DFT results

HSE03 run on Sn3Sc8GeN2 [Amm2] (remark: doubtful: it includes the strain energy of another functional's geometry) finished: mixing enthalpy with respect to I4/mmm Sc4Sn2N and I4/mmm Sc4Ge2N = 11.32 meV per atom